* cubic boron arsenide, N_As, 300 K, 1E20 defects/cm3, defect charge -1 e, 1 unpaired e⁻, N relaxed away from the ideal site, RTA solution without free-carrier scattering: r²SCAN + T-matrix and Boltzmann transport (remark: this method missed its lab check on dopants that give free carriers; leaves out scattering by the defect's spin or reorientation) cut-off frequency below which phonon modes account for 50% of the lattice heat conduction 2.8 THz, phonon mean free path ℓ at which the normalised accumulated κ is 50% 310 nm